DFT results

Formula & Symmetry & System & Functional & Result & measured \\
\hline
ZnPtY$_2$ & P4/mmm, #123 & -0.5% biaxial strain in the (001) plane & PBE & out-of-plane strain ε$_⊥$ for the (001) orientation 0.525 % & - \\
Cu$_4$ICl$_3$ & P$\bar{4}$3m, #215 & -1% biaxial strain in the (111) plane & MACE-MPA-0 (machine-learned potential) & lowest optical phonon frequency at Γ (imaginary shown as negative) 40.71 cm⁻¹ & - \\
Zn$_3$S$_2$Se & P3m1, #156 & +3.6% biaxial strain in the (0001) plane & Stillinger-Weber (force field) & energy relative to the unstrained structure 22.03 meV/atom; mean biaxial stress (tension positive) 4.721 GPa & - \\
LaCuOS & P4/nmm & +2% biaxial strain in the (001) plane & HSE06 & calculated smallest direct gap 2.853 eV & unstrained LaCuOS (ZrCuSiAs type, P4/nmm): band gap 3.1 eV (direct) \\
SnZnO$_2$ & Pm, #6 & - & HSE06@PBE & calculated band gap 1.48 eV & - \\
OsCaO$_3$ & I4/mcm, #140 & - & PBE & lowest optical phonon frequency at Γ (imaginary shown as negative) 42.45 cm⁻¹ & - \\
TiSnSrBaO$_6$ & Pmm2, #25 & - & LDA & K$_0$ 165 GPa & - \\
Al$_7$Pt$_3$ & Im$\bar{3}$m, #229 & -1% biaxial strain in the (110) plane & LDA & cell volume per atom 16.2 Å3/atom & - \\